reaction MoH2(Cp)* → MoH2* + (Cp)* on Mo/N-terminated β-Mo2N(001) by rev-vdW-DF2 (remark: this method missed its lab check; no saddle, and the path may rise further) -> energy of the highest point on the proposed path relative to the adsorbed reactant 1.37 eV
amorphous HfO2 film on amorphous InGaZnO4, Zn atom (bonded to 4 O at 1.88 to 2.17 Å; at the interface) in a stack by HSE06 (remark: one small model of the interface) -> ground-state intrinsic atomic orbital (IAO) charge on the zinc atom 1.51 e
free-standing (-201) nanosheet of β-Ga2O3 (C2/m) containing 10 layers of cations, indexing cell: 12.2 × 3.0 × 5.8 Å, adsorbates: none by r²SCAN+rVV10 (remark: not checked against measurements) -> interlayer separation Δz between cation planes 1 and 2 (plane 1 at the surface, two-face average) 1.345 Å, interlayer separation Δz between cation planes 2 and 3 (plane 1 at the surface, two-face average) 3.029 Å, interlayer separation Δz between cation planes 3 and 4 (plane 1 at the surface, two-face average) 1.834 Å, interlayer separation Δz between cation planes 4 and 5 (plane 1 at the surface, two-face average) 2.851 Å, interlayer separation Δz between cation planes 5 and 6 (plane 1 at the surface, two-face average) 1.824 Å
the gas-phase dissociative ionization e⁻ + ZnBrI → ZnI⁺ + Br + 2 e⁻ by ωB97M-V//ωB97X-D3(BJ) (remark: not checked against measurements) -> 0 K thermochemical limit for the reaction 12.02 eV
a free-standing (111) film of 5 cation layers cut from polar orthorhombic (Pca21) ZrO2, polar axis c, with 6 H2O taken up on each face per 46 Å² cell by one-shot HSE06 on r²SCAN+rVV10 orbitals and geometries (remark: not checked against measurements; some molecules are loosely bound and turn easily; sensitive to the arrangement of H; the k-mesh can miss a band edge) -> bulk-referenced electron affinity (positive polarization face) 0.22 eV, EA (bulk band edge, negative polar face) 2.96 eV
free-standing Hf0.5Zr0.5O2 slab (parent phase: tetragonal P42/nmc, orientation: (112), cation layers: 4), clean slab, Hf and Zr on alternating planes, indexed to a 3.6 × 3.6 × 5.2 Å bulk cell by r²SCAN+rVV10 (remark: not checked against measurements; the film left that phase as it relaxed, and what it became depends on the search) -> mean surface M–(μ_3-O) bond distance 2.14 Å, ⟨q_Bader⟩ of surface O_3c -1.31 e
HCO* → CH* + O* on the Si-terminated tetragonal WSi2(112) surface by harmonic transition-state theory on RPBE//rev-vdW-DF2 -> log10 kf(200 °C) in s⁻¹ 5.7, log10 kf(300 °C) in s⁻¹ 7.1, log10 kf(400 °C) in s⁻¹ 8.0
CF2 adsorbed on hydroxylated bixbyite In2O3(111), with 3.4 bridging OH per nm², coverage 0.56 per nm², intact by RPBE-D3//r²SCAN+rVV10 (remark: not checked against measurements; electrons probably enter the slab's conduction band, so it's sensitive to the cell and method; a lower structure may have been missed; a bond of the surface opens) -> ΔE_ads (negative means binding) -2.18 eV
amorphous In-Zn oxide (In:Zn = 1:2), In atom (bonded to 6 O; to 5 O without the defect; 2.77 Å from the defect) at interstitial H (charge -1; as a hydroxyl; nearest metals In at 2.6 Å, Zn at 2.7 Å, In at 2.8 Å, Zn at 2.8 Å and Zn at 2.9 Å) by r2SCAN (remark: not checked against measurements; a learned potential made the glass; metals trap two of the electrons, and in HSE06 such forms are almost never as stable as charge +1; includes a lasting rearrangement of the glass; without the cell's charged background, about 0.2 eV higher per unit of positive charge; with the core hole its sign may differ) -> initial-state In 1s core-level binding energy shift relative to the In average in the defect-free film 0.30 eV, initial-state In 1s core-level binding energy shift relative to the same atom in the defect-free structure 0.16 eV
α-cristobalite SiO2(101) slab with single (Q3) silanols at a coverage of 4.9 nm⁻², C atom (bonded to 3 H and 2 Al) of intact adsorbed Al2Me6, surface concentration Γ = 0.61 nm⁻² by PBEsol ΔSCF on r²SCAN+rVV10 geometries (remark: its lab check passed, but had no case like this; partly dissociated, with a bond stretched by over 18%) -> C 1s XPS peak position on a binding-energy scale zeroed at the adsorbate-free surface's vacuum level and calibrated with one measured line 289.41 eV
adsorbed cyclo[CH2CH2CH2CHCHCH] on the Al-terminated Al3Ti(110) surface by rev-vdW-DF2 -> net charge of the adsorbed species by Bader analysis -0.81 e, work-function difference between the surface with and without the adsorbate, one adsorbate per 1.4 nm² -0.30 eV, highest harmonic vibrational frequency of the adsorbate 3036 cm^-1
Σ61 (954)[-111] symmetric tilt grain boundary in fcc Cu by PBEsol (remark: not checked against measurements; a lower structure may exist) -> W_sep (work of separation) 2.92 J/m²
gas-phase reaction AlH3 + NH3 → AlH2(NH2) + H2 by ωB97M(2)//PBE0-D3(BJ) (remark: not checked against measurements; the barrier from the reactants' complex may be much higher) -> enthalpy of activation, ΔH‡, at T = 298 K for a single step, with separated reactants as the zero of enthalpy 7.2 kJ mol⁻¹
hydroxylated hexagonal La2O3(0001) slab with a surface OH concentration of 10.0 nm⁻², reaction OH* + aniline → NHPh* + H2O, 1.20 nm² surface unit cell, gas-phase pressure of 10 Pa by transition-state theory on r²SCAN+rVV10 (remark: this method missed its lab check on sticking probabilities; includes a rearrangement of the surface; the slab has a lower form; the surface has many forms, and lower ones may exist) -> log10 of the net rate per site in s⁻¹ at 150 °C, ignoring competing reactions -3.8, log10 of the net rate per site in s⁻¹ at 250 °C, ignoring competing reactions -2.6, log10 of the net rate per site in s⁻¹ at 350 °C, ignoring competing reactions -1.7, log10 of the net rate per site in s⁻¹ at 450 °C, ignoring competing reactions -1.0
bare W(110), reaction Hf(NO3)4 → HfN4O12* (with its ring open) at a full inhibitor layer of bis(dimethylamino)dimethylsilane (bound by SiMe2(NMe2)2 → SiC4H12N* + C2H6N*; 1.3 per nm²), 1.48 nm² cell by r²SCAN+rVV10 -> length of the reacting N–O bond in the transition-state structure 1.61 Å, length of the reacting N–W bond in the transition-state structure 2.36 Å, length of the reacting O–W bond in the transition-state structure 2.09 Å
amorphous Si3N4 with surface densities of 4.3 NH2 and 4.3 NH per nm², tetraisopropoxohafnium adsorbed on a full inhibitor layer of acetylacetone (enol) (bound by Hacac + NH2* → C5H7O2* + NH3; 3.4 per nm²), less one molecule per cell,, 1.16 nm² supercell by transition-state theory on HSE06-D3(BJ)//r²SCAN+rVV10 (remark: not checked against measurements; crowded by its periodic images; one patch of a glass that a learned potential made; the slab has a lower form; with estimated vibrations) -> activation energy for molecular desorption from the Arrhenius equation at 250 °C 1.23 eV, log10(k_des/s⁻¹) for molecular desorption at 150 °C 8.5, log10(k_des/s⁻¹) for molecular desorption at 250 °C 11.3